Computed values

LDA predicts that (111)-oriented silicon with 66.7% As and 33.3% H surface coverage at −1% strain has a grafting energy (ΔE_graft) of -0.286 eV per site, an ionization energy of 5.05 eV and an electron affinity of 4.67 eV.